Computed values

When monoclinic Ag2Te2S in C2/m (uniaxial strain ∥ [010]: +3%) is calculated with r²SCAN, the calculated bandgap energy is 0.0 eV. When trigonal Al2Ca2Te5 in P-3m1 (under biaxial strain of +1.6% in the (0001) plane, other dimensions fixed) is calculated with HSE06+D3, the mean distance to the closest neighbouring atom is 2.766 Å, the shortest bond length from Te to its first coordination sphere is 2.507 Å and the maximum first-shell Te–neighbour separation r_max is 3.159 Å.